Calculations on a C atom (in C3H5O2; bonded to 2 H and 2 C) of reacted EtCOOH (split into C3H5O2 (on Si) and H (on O)) on dried amorphous SiO2, with strained, exposed Si and 1.4 free OH per nm² (coverage 0.69 per nm²) with r²SCAN on r²SCAN+rVV10 geometries (remark: one small patch, and a learned potential made the glass; the surface is metastable, as it has a lower form; other products may be lower) yield a ground-state q_Bader(C) of 0.02 e, a Q_Bader of C (final state, incl. core-hole charge) of -1.08 e and an increase in the adsorbate's Bader electron population with the core hole (an overestimate of the charge transfer) of 0.07.